Compound  Space group  Functional  Result
HfTiIr$_{2}$Au$_{2}$Ga$_{2}$  P$\bar{4}$m2, no. 115  PBEsol  second-order elastic constant C$_{33}$ 236.9 GPa; second-order elastic constant C$_{44}$ 41.03 GPa; Poisson's ratio from the Hill-averaged bulk and shear moduli 0.409; longitudinal acoustic velocity (polycrystalline average) 3.909 km/s; S-wave velocity of the polycrystalline material 1.534 km/s; Debye temperature derived from elastic moduli 206.8 K
RbYIn$_{2}$F$_{6}$  R3, no. 146  PBEsol  second-order elastic constant C$_{33}$ 2.88 GPa; second-order elastic constant C$_{44}$ 6.93 GPa; Poisson's ratio from the Hill-averaged bulk and shear moduli 0.277; longitudinal acoustic velocity (polycrystalline average) 1.758 km/s; S-wave velocity of the polycrystalline material 0.976 km/s; Debye temperature derived from elastic moduli 117.0 K
Ti$_{4}$RuPd  P4/mmm, no. 123  PBEsol  second-order elastic constant C$_{33}$ 223.5 GPa; second-order elastic constant C$_{44}$ 91.73 GPa; Drude plasma energy ħω_p averaged over directions 3.940 eV; free-carrier plasma energy in the ab plane 4.211 eV; Drude plasma energy ħω_p along the c axis 3.333 eV; ⟨ρλ⟩ (orientational average) 12.07 10⁻¹⁶ Ω m²
Li2HOCl  P4mm  rVV10  second-order elastic constant C$_{33}$ 25.36 GPa; second-order elastic constant C$_{44}$ 18.36 GPa; Poisson's ratio from the Hill-averaged bulk and shear moduli 0.287
Rh$_{3}$AuAl$_{4}$  P4/mmm, no. 123  PBEsol  second-order elastic constant C$_{33}$ 236.6 GPa; second-order elastic constant C$_{44}$ 88.61 GPa; Poisson's ratio from the Hill-averaged bulk and shear moduli 0.316; longitudinal acoustic velocity (polycrystalline average) 5.651 km/s; S-wave velocity of the polycrystalline material 2.934 km/s; Debye temperature derived from elastic moduli 407.3 K
LaTiPt$_{2}$Al  I$\bar{4}$m2, no. 119  PBEsol  second-order elastic constant C$_{33}$ 183.7 GPa; second-order elastic constant C$_{44}$ 29.00 GPa; Drude plasma energy ħω_p averaged over directions 2.929 eV; free-carrier plasma energy in the ab plane 3.384 eV; Drude plasma energy ħω_p along the c axis 1.682 eV; ⟨ρλ⟩ (orientational average) 16.75 10⁻¹⁶ Ω m²
BaSr2CaPt  P4/mmm  PBEsol  second-order elastic constant C$_{33}$ 47.96 GPa; second-order elastic constant C$_{44}$ 11.22 GPa; Drude plasma energy ħω_p averaged over directions 2.667 eV; ⟨ρλ⟩ (orientational average) 29.87 10⁻¹⁶ Ω m²; Poisson's ratio from the Hill-averaged bulk and shear moduli 0.275; longitudinal acoustic velocity (polycrystalline average) 3.101 km/s
CaNbB4  P6/mmm  HSE06  second-order elastic constant C$_{33}$ 379.6 GPa; second-order elastic constant C$_{44}$ 171.1 GPa; Poisson's ratio from the Hill-averaged bulk and shear moduli 0.126; longitudinal acoustic velocity (polycrystalline average) 9.846 km/s; S-wave velocity of the polycrystalline material 6.440 km/s; Debye temperature derived from elastic moduli 963.9 K